Crystal & Case & Theory & Remark & Result \\
\hline
layer of Si adatoms on the (0001) surface of Co & 0.85 nm² cell & rev-vdW-DF2 & not checked against measurements; at best metastable in rev-vdW-DF2 & mean formation energy per adsorbate at 16.5 per nm², against SiH$_{4}$(g) and H$_{2}$(g) -0.65 eV \\
an adlayer of NH2 on Al-terminated θ-CuAl2(001) & 1.46 nm² cell & optB88-vdW//rev-vdW-DF2 & not checked against measurements; the surface itself rearranges; at best metastable in rev-vdW-DF2; may be far too high, as forms that rebuild the surface were set aside & mean formation energy per adsorbate at 14.4 per nm², against NH$_{3}$(g) and H$_{2}$(g) -0.72 eV \\
Al-terminated Al$_{3}$Ti(110) with an adlayer of N(CH$_{3}$)$_{2}$ & 1.4 nm² cell & RPBE//rev-vdW-DF2 & not checked against measurements & ΔE$_{f}$ per adsorbate at θ = 0.7 nm⁻² (ref. CH$_{4}$(g), NH$_{3}$(g), H$_{2}$(g)) 1.78 eV; ΔE$_{f}$ per adsorbate at θ = 1.4 nm⁻² (ref. CH$_{4}$(g), NH$_{3}$(g), H$_{2}$(g)) 1.79 eV; ΔE$_{f}$ per adsorbate at θ = 2.1 nm⁻² (ref. CH$_{4}$(g), NH$_{3}$(g), H$_{2}$(g)) 1.84 eV; ΔE$_{f}$ per adsorbate at θ = 2.9 nm⁻² (ref. CH$_{4}$(g), NH$_{3}$(g), H$_{2}$(g)) 1.94 eV; ΔE$_{f}$ per adsorbate at θ = 3.6 nm⁻² (ref. CH$_{4}$(g), NH$_{3}$(g), H$_{2}$(g)) 2.06 eV; ΔE$_{f}$ per adsorbate at θ = 4.3 nm⁻² (ref. CH$_{4}$(g), NH$_{3}$(g), H$_{2}$(g)) 2.18 eV \\
an adlayer of CN on Hf/N-terminated HfN(100) & 1.03 nm² cell & rev-vdW-DF2 & not checked against measurements; lies above a mixture of thinner and denser layers in rev-vdW-DF2 & ΔE$_{f}$ per adsorbate at θ = 9.7 nm⁻² (ref. CH$_{4}$(g), NH$_{3}$(g), H$_{2}$(g)) 2.40 eV \\
an adlayer of atomic O on Al-terminated γ-TiAl(110) & 1.37 nm² cell & r2SCAN+rVV10//rev-vdW-DF2 & not checked against measurements; the surface itself rearranges; lies above a mixture of thinner and denser layers in rev-vdW-DF2; the slab's lower magnetic state isn't used & integral formation energy per adsorbate at 6.6 nm⁻², referred to gaseous O$_{2}$ -4.65 eV; integral formation energy per adsorbate at 8.8 nm⁻², referred to gaseous O$_{2}$ -4.70 eV; integral formation energy per adsorbate at 11.0 nm⁻², referred to gaseous O$_{2}$ -4.73 eV; integral formation energy per adsorbate at 13.1 nm⁻², referred to gaseous O$_{2}$ -4.77 eV; integral formation energy per adsorbate at 15.3 nm⁻², referred to gaseous O$_{2}$ -4.78 eV; integral formation energy per adsorbate at 17.5 nm⁻², referred to gaseous O$_{2}$ -4.82 eV \\
bromine adatom layer on (110)-oriented tetragonal-phase MoSi$_{2}$ with Mo/Si surface termination & 1.25 nm² cell & rev-vdW-DF2 & not checked against measurements & integral formation energy per adsorbate at 0.8 nm⁻², referred to gaseous Br$_{2}$ -2.06 eV; integral formation energy per adsorbate at 3.2 nm⁻², referred to gaseous Br$_{2}$ -1.99 eV; integral formation energy per adsorbate at 5.6 nm⁻², referred to gaseous Br$_{2}$ -1.94 eV; integral formation energy per adsorbate at 6.4 nm⁻², referred to gaseous Br$_{2}$ -1.83 eV; integral formation energy per adsorbate at 7.2 nm⁻², referred to gaseous Br$_{2}$ -1.72 eV \\
an adlayer of atomic O on Si-terminated TiSi(210) (axes b < c < a) & 0.97 nm² cell & rev-vdW-DF2 & not checked against measurements; the surface itself rearranges; at best metastable in rev-vdW-DF2; lies above a mixture of thinner and denser layers in rev-vdW-DF2; may be far too high, as forms that rebuild the surface were set aside & integral formation energy per adsorbate at 17.4 nm⁻², referred to gaseous O$_{2}$ -3.72 eV \\
atomic C adlayer on Al-terminated NiAl(100) & 1.0 nm² cell & r2SCAN+rVV10//rev-vdW-DF2 & not checked against measurements & mean formation energy per adsorbate at 1.0 per nm², against CH$_{4}$(g) and H$_{2}$(g) 1.08 eV; mean formation energy per adsorbate at 4.0 per nm², against CH$_{4}$(g) and H$_{2}$(g) 1.38 eV; mean formation energy per adsorbate at 6.0 per nm², against CH$_{4}$(g) and H$_{2}$(g) 1.67 eV; mean formation energy per adsorbate at 8.0 per nm², against CH$_{4}$(g) and H$_{2}$(g) 1.81 eV; mean formation energy per adsorbate at 12.1 per nm², against CH$_{4}$(g) and H$_{2}$(g) 2.43 eV \\
Si-terminated Mo$_{5}$Si$_{3}$(110) with an adlayer of CHC & 1.01 nm² cell & optB88-vdW//rev-vdW-DF2 & not checked against measurements & mean formation energy per adsorbate at 1.0 per nm², against CH$_{4}$(g) and H$_{2}$(g) 2.77 eV; mean formation energy per adsorbate at 3.0 per nm², against CH$_{4}$(g) and H$_{2}$(g) 2.92 eV; mean formation energy per adsorbate at 4.0 per nm², against CH$_{4}$(g) and H$_{2}$(g) 3.07 eV \\
an adlayer of atomic F on Si/Ti-terminated C54-TiSi2(131) (axes a < b < c) & 1.11 nm² cell & RPBE//rev-vdW-DF2 & not checked against measurements & integral formation energy per adsorbate at 0.9 nm⁻², referred to gaseous F$_{2}$ -4.47 eV; integral formation energy per adsorbate at 3.6 nm⁻², referred to gaseous F$_{2}$ -4.15 eV; integral formation energy per adsorbate at 5.4 nm⁻², referred to gaseous F$_{2}$ -3.92 eV; integral formation energy per adsorbate at 7.2 nm⁻², referred to gaseous F$_{2}$ -3.79 eV; integral formation energy per adsorbate at 9.0 nm⁻², referred to gaseous F$_{2}$ -3.73 eV; integral formation energy per adsorbate at 10.9 nm⁻², referred to gaseous F$_{2}$ -3.66 eV \\
an adlayer of CH3O on Mo(110) & 1.12 nm² cell & RPBE//rev-vdW-DF2 & the surface itself rearranges; at best metastable in rev-vdW-DF2; a forced packing, past saturation & ΔE$_{f}$ per adsorbate at θ = 13.4 nm⁻² (ref. CH$_{4}$(g), H$_{2}$O(g), H$_{2}$(g)) 1.93 eV \\
CH$_{3}$O adsorbed on Ir(211) & 1.09 nm² cell & rev-vdW-DF2 & - & ΔE$_{f}$ per adsorbate at θ = 0.9 nm⁻² (ref. CH$_{4}$(g), H$_{2}$O(g), H$_{2}$(g)) 0.26 eV; ΔE$_{f}$ per adsorbate at θ = 1.8 nm⁻² (ref. CH$_{4}$(g), H$_{2}$O(g), H$_{2}$(g)) 0.28 eV; ΔE$_{f}$ per adsorbate at θ = 3.7 nm⁻² (ref. CH$_{4}$(g), H$_{2}$O(g), H$_{2}$(g)) 0.46 eV; ΔE$_{f}$ per adsorbate at θ = 5.5 nm⁻² (ref. CH$_{4}$(g), H$_{2}$O(g), H$_{2}$(g)) 0.66 eV; ΔE$_{f}$ per adsorbate at θ = 7.3 nm⁻² (ref. CH$_{4}$(g), H$_{2}$O(g), H$_{2}$(g)) 0.80 eV; ΔE$_{f}$ per adsorbate at θ = 8.2 nm⁻² (ref. CH$_{4}$(g), H$_{2}$O(g), H$_{2}$(g)) 0.84 eV \\
an adlayer of CN on Si-terminated NbSi2(10-12) & 1.53 nm² cell & rev-vdW-DF2 & not checked against measurements; the surface itself rearranges; may be far too high, as forms that rebuild the surface were set aside & ΔE$_{f}$ per adsorbate at θ = 12.4 nm⁻² (ref. CH$_{4}$(g), NH$_{3}$(g), H$_{2}$(g)) 2.44 eV \\
atomic F adlayer on Si-terminated NiSi$_{2}$(111) & 1.15 nm² cell & rev-vdW-DF2 & not checked against measurements & integral formation energy per adsorbate at 0.9 nm⁻², referred to gaseous F$_{2}$ -4.23 eV; integral formation energy per adsorbate at 2.6 nm⁻², referred to gaseous F$_{2}$ -4.22 eV; integral formation energy per adsorbate at 5.2 nm⁻², referred to gaseous F$_{2}$ -4.09 eV; integral formation energy per adsorbate at 7.8 nm⁻², referred to gaseous F$_{2}$ -4.01 eV \\
overlayer of CN species on the ZrSi$_{2}$(021) slab terminated by Si atoms (bulk axes c < a < b) & 0.92 nm² cell & rev-vdW-DF2 & not checked against measurements; the surface itself rearranges; lies above a mixture of thinner and denser layers in rev-vdW-DF2 & ΔE$_{f}$ per adsorbate at θ = 7.6 nm⁻² (ref. CH$_{4}$(g), NH$_{3}$(g), H$_{2}$(g)) 2.36 eV; ΔE$_{f}$ per adsorbate at θ = 9.8 nm⁻² (ref. CH$_{4}$(g), NH$_{3}$(g), H$_{2}$(g)) 2.45 eV \\
oxygen adatom layer on the silicon-terminated (112) surface of the tetragonal polymorph of WSi$_{2}$ & 1.24 nm² cell & optB88-vdW//rev-vdW-DF2 & not checked against measurements; the surface itself rearranges; at best metastable in rev-vdW-DF2; may be far too high, as forms that rebuild the surface were set aside & integral formation energy per adsorbate at 19.3 nm⁻², referred to gaseous O$_{2}$ -3.34 eV \\
layer of adsorbed CH3C(NCH3)2 on the Co/Si-terminated CoSi(100) slab & 1.17 nm² cell, Me-amd: N,N'-dimethylacetamidinate & rev-vdW-DF2 & not checked against measurements & ΔE$_{f}$ per adsorbate at θ = 0.9 nm⁻² (ref. CH$_{4}$(g), NH$_{3}$(g), H$_{2}$(g)) 2.40 eV; ΔE$_{f}$ per adsorbate at θ = 1.7 nm⁻² (ref. CH$_{4}$(g), NH$_{3}$(g), H$_{2}$(g)) 2.43 eV; ΔE$_{f}$ per adsorbate at θ = 2.6 nm⁻² (ref. CH$_{4}$(g), NH$_{3}$(g), H$_{2}$(g)) 2.45 eV; ΔE$_{f}$ per adsorbate at θ = 3.4 nm⁻² (ref. CH$_{4}$(g), NH$_{3}$(g), H$_{2}$(g)) 2.80 eV \\
atomic N adlayer on Al-terminated Al$_{3}$Ta(110) & 1.4 nm² cell & optB88-vdW//rev-vdW-DF2 & not checked against measurements; the surface itself rearranges; lies above a mixture of thinner and denser layers in rev-vdW-DF2 & integral formation energy per adsorbate at 4.3 nm⁻², referred to gaseous N$_{2}$ -1.04 eV; integral formation energy per adsorbate at 6.5 nm⁻², referred to gaseous N$_{2}$ -1.01 eV \\
an adlayer of atomic C on Sc/Si-terminated ScSi(010) (axes c < a < b) & 1.16 nm² cell & r2SCAN+rVV10//rev-vdW-DF2 & not checked against measurements & mean formation energy per adsorbate at 0.9 per nm², against CH$_{4}$(g) and H$_{2}$(g) 2.45 eV \\
acac-covered Ru(0001) & 1.02 nm² cell, acac: acetylacetonate & rev-vdW-DF2 & not checked against measurements & ΔE$_{f}$ per adsorbate at θ = 1.0 nm⁻² (ref. CH$_{4}$(g), H$_{2}$O(g), H$_{2}$(g)) 3.55 eV; ΔE$_{f}$ per adsorbate at θ = 2.0 nm⁻² (ref. CH$_{4}$(g), H$_{2}$O(g), H$_{2}$(g)) 3.58 eV; ΔE$_{f}$ per adsorbate at θ = 2.9 nm⁻² (ref. CH$_{4}$(g), H$_{2}$O(g), H$_{2}$(g)) 3.94 eV; ΔE$_{f}$ per adsorbate at θ = 3.9 nm⁻² (ref. CH$_{4}$(g), H$_{2}$O(g), H$_{2}$(g)) 4.34 eV; ΔE$_{f}$ per adsorbate at θ = 4.9 nm⁻² (ref. CH$_{4}$(g), H$_{2}$O(g), H$_{2}$(g)) 4.72 eV \\
adsorbed NH on the Al/Co-terminated (110) surface of CoAl & 0.91 nm² cell & r2SCAN+rVV10//rev-vdW-DF2 & not checked against measurements; the surface itself rearranges; the slab's lower magnetic state isn't used & mean formation energy per adsorbate at 13.2 per nm², against NH$_{3}$(g) and H$_{2}$(g) -0.18 eV \\
Si-terminated Mo$_{3}$Si(110) with an adlayer of NH & 1.35 nm² cell & optB88-vdW//rev-vdW-DF2 & not checked against measurements; the surface itself rearranges & mean formation energy per adsorbate at 11.8 per nm², against NH$_{3}$(g) and H$_{2}$(g) -0.38 eV; mean formation energy per adsorbate at 13.3 per nm², against NH$_{3}$(g) and H$_{2}$(g) -0.30 eV; mean formation energy per adsorbate at 14.0 per nm², against NH$_{3}$(g) and H$_{2}$(g) -0.26 eV; mean formation energy per adsorbate at 14.8 per nm², against NH$_{3}$(g) and H$_{2}$(g) -0.25 eV; mean formation energy per adsorbate at 15.5 per nm², against NH$_{3}$(g) and H$_{2}$(g) -0.22 eV; mean formation energy per adsorbate at 16.3 per nm², against NH$_{3}$(g) and H$_{2}$(g) -0.11 eV \\
layer of CH$_{3}$C adsorbed on the nitrogen-terminated (10-11) face of epsilon-TaN & 1.12 nm² cell & rev-vdW-DF2 & not checked against measurements; the surface itself rearranges; lies above a mixture of thinner and denser layers in rev-vdW-DF2 & mean formation energy per adsorbate at 8.0 per nm², against CH$_{4}$(g) and H$_{2}$(g) 2.06 eV \\
an adlayer of RhCp on Rh(111) & 1.57 nm² cell & RPBE//rev-vdW-DF2 & not checked against measurements; lies above a mixture of thinner and denser layers in rev-vdW-DF2 & mean energy of formation per adsorbate from Rh(s), CH$_{4}$(g) and H$_{2}$(g) at 1.3 per nm² 6.42 eV; mean energy of formation per adsorbate from Rh(s), CH$_{4}$(g) and H$_{2}$(g) at 5.1 per nm² 7.63 eV \\